Computed values

* Sb2Se2Te (R-3m), sheet, 1 layer: revPBE+D3(BJ) CBM depth below vacuum 4.34 eV